- SrTiO₃ (110) [Pm-3m]/ZnSe (110) [F-43m] interface: r²SCAN+rVV10 work of separation (WoS) 1.07 J m-2, minimum interfacial distance 2.00 Å, interface dipole -1.70 eV
- Tl(0001) on Ti2N(110) (anti-rutile structure): r²SCAN+rVV10 interfacial cleavage energy 2.14 J m-2, min(W_sep, 2γ_metal) 0.94 J m-2, contact angle (CA) 0 degrees, equilibrium interface separation deq 1.66 Å
- Ba(110) on Ni2Si(100) (Co2Si structure): r²SCAN+rVV10 interfacial cleavage energy 2.23 J m-2, min(W_sep, 2γ_metal) 0.80 J m-2, contact angle (CA) 0 degrees, equilibrium interface separation deq 2.08 Å
- ZrSiS (001) [P4/nmm]/Nb₃Se₄ (11-20) [P6₃/m] interface: r²SCAN+rVV10 work of separation (WoS) 0.52 J m-2, minimum interfacial distance 2.60 Å, contact potential difference Φ(ZrSiS) − Φ(Nb₃Se₄) 0.06 eV